- Ca2CuAuAs2 in P-6m2, #187: r2SCAN meta-GGA DOS at EF 0.021 per eV per atom
- Pt9Cu3B5 in P-62m, #189: r2SCAN meta-GGA absorptive part of the interband relative permittivity at 3 eV 11, absorptive part of the interband relative permittivity at 5 eV 8.6
- CaLaSi3 in Cmcm, #63: r2SCAN meta-GGA 11 component of the elastic stiffness tensor in Voigt notation 127 GPa, 12 component of the elastic stiffness tensor in Voigt notation 38.7 GPa, 13 component of the elastic stiffness tensor in Voigt notation 45.7 GPa, 22 component of the elastic stiffness tensor in Voigt notation 134 GPa, 23 component of the elastic stiffness tensor in Voigt notation 48.1 GPa, 33 component of the elastic stiffness tensor in Voigt notation 133 GPa
- ZrZn2Ge2 in Cmcm, #63: r2SCAN meta-GGA ΔEf -0.35 eV atom⁻¹
- MnFeIr2 in P4/mmm, #123: r2SCAN meta-GGA perceptual lightness L* 86, a* -3, b* 0.00, C* (CIELAB color) 3
- α-CsSO2F: r2SCAN meta-GGA first-order pressure coefficient of the electronic gap -32.2 meV/GPa, calculated V(dE_g/dV) 0.51 eV, calculated volume deformation potential of the minimum direct band gap 0.60 eV, bulk modulus under hydrostatic loading 15.7 GPa
- Ca2ZnAsP in P2_1/m, #11: r2SCAN meta-GGA electron effective mass m* 0.34 m_e
- KNa2GdI6 in C2, #5: r²SCAN+rVV10 hole effective mass at 2° from the a axis 1.3 m_e, hole eff. mass (b direction) 1.5 m_e, hole effective mass at 2° from the normal to the ab plane 16 m_e
- Sc3Pt4Ga4 in Immm, #71: r2SCAN meta-GGA Bader volume averaged over Sc sites 11.0 Å³, Bader volume averaged over Pt sites 25.4 Å³, Bader volume averaged over Ga sites 14.5 Å³
- EuCu(SeO3)2 in C2/c: r²SCAN+U average volume per atom 14.8 Å³/atom
- Mg4B6O13 in I-43m, #217: HSE06 hybrid DFT calculated band gap 6.74 eV
- TaNb(PO4)3 in R3c, #161: r2SCAN meta-GGA conduction-band density-of-states effective mass 5.6 m_e, electron effective density of states (Nc) at 300 K 3.3e+20 cm^-3, E(next same-spin CB) − E(lowest CB) 0.00 eV, energy separation to the opposite-spin conduction band minimum 0.24 eV, effective hole mass 4.5 m_e, DOS effective mass m*_DOS (holes) 2.5 m_e
- Sc4IrIn3 in P4/mmm: r2SCAN meta-GGA relative change in magnetic moment per unit volumetric strain, (dM/M)/(dV/V) 0.70, bulk modulus under hydrostatic loading 84.8 GPa
- Sc2IrZn in P4/mmm, #123: r2SCAN meta-GGA 3d-projected electron count per Sc site in the occupied bands 2.0, centre of gravity of the occupied Sc 3d states with respect to the Fermi energy -2.19 eV, 5d-projected electron count per Ir site in the occupied bands 8.1, centre of gravity of the occupied Ir 5d states with respect to the Fermi energy -2.82 eV, 3d-projected electron count per Zn site in the occupied bands 9.9, centre of gravity of the occupied Zn 3d states with respect to the Fermi energy -7.39 eV
- ScRuCu2 in P4/mmm, #123: r2SCAN meta-GGA magnitude of e²qQ/h at the Ru site 49.2 MHz, highest nuclear quadrupole resonance frequency of ruthenium 14.7 MHz, electric field gradient Vzz at Cu 4.53 ×10²¹ V/m², Cu quadrupolar asymmetry parameter ηQ 0.54, magnitude of e²qQ/h at the Cu site 24.1 MHz, highest nuclear quadrupole resonance frequency of copper 12.6 MHz
- BaHf2F11 in Ibam, #72: r2SCAN meta-GGA net spin moment 0.07 Bohr magnetons per atom